First-principles data

According to optB88-vdW//rev-vdW-DF2, Si2H6* + F* → SiH3SiH2* + HF* on Mo(111) (remark: the same calculation in rev-vdW-DF2 missed its lab check; the path may rise further; only an estimate, as no saddle converged; further bonds break past the saddle; the top lies below the separated reactants or products) has an activation energy relative to the separately adsorbed reactants of 0.13 eV.
According to rev-vdW-DF2, Ru(CH2CHCHCH2)(CO)3* + O* → Ru(CH2CHCHCH2)(CO)2* + CO2* on Ru(0001) (remark: this method missed its lab check; the saddle is only one stage's, and another may be higher; DFT didn't follow the whole path) has an activation energy relative to the separately adsorbed reactants of 2.25 eV.